Simulation summary

compound	symmetry	method	result
TlPdH2Cl8	P-1	r2SCAN+rVV10	mean Bader basin volume V_Bader of Tl 17.9 Å3; mean Bader basin volume V_Bader of Pd 13.9 Å3; mean Bader basin volume V_Bader of H 2.8 Å3; mean Bader basin volume V_Bader of Cl 29.4 Å3
SrSn(SO4)2	P-3	r2SCAN meta-GGA	S-site Vzz -1.25 ×10²¹ V/m²; asymmetry parameter of the electric field gradient at S 0.00; S quadrupolar coupling constant CQ (absolute value) 2.10 MHz; S NQR frequency ν_NQR (highest line) 1.05 MHz
ErAu	Cmcm	r2SCAN meta-GGA	mean Bader basin volume V_Bader of Er 16.3 Å3; mean Bader basin volume V_Bader of Au 29.3 Å3
SrPuCl4 (strontium plutonium chloride)	C2/c	r2SCAN+U	number of electrons in occupied 6d states per Pu atom 1.4; number of electrons in occupied 5f states per Pu atom 5.7; centre of gravity of the occupied Pu 5f states with respect to the top of the valence band -0.60 eV; number of electrons in occupied 3p states per Cl atom 5.5; centre of gravity of the occupied Cl 3p states with respect to the top of the valence band -5.03 eV